formula & case & functional & remark & result \\
\hline
HfF4(-111) & reaction Hf(CH3)2* + F* + CH4(g) → Hf(CH3)3* + HF(g) at a top Hf atom (originally bonded to 6 F), 1.78 nm² cell & rev-vdW-DF2//r²SCAN+rVV10 & not checked against measurements & reaction energy of the ligand's uptake 2.93 eV \\
ZnTe & tellurium-site carbon, charge -2, no free-carrier scattering & PBEsol (partly with r²SCAN force constants) + T-matrix and Boltzmann transport & the same calculation in r2SCAN missed its lab check on dopants that give free carriers; the defect's scattering is probably a little low & lattice thermal conductivity at 300 K (1e17 defects/cm³) 21.6 W/(m K); lattice thermal conductivity at 300 K (1e18 defects/cm³) 21.5 W/(m K); lattice thermal conductivity at 300 K (1e19 defects/cm³) 20.2 W/(m K); lattice thermal conductivity at 300 K (1e20 defects/cm³) 13.7 W/(m K); lattice thermal conductivity at 300 K (1e21 defects/cm³) 4.94 W/(m K) \\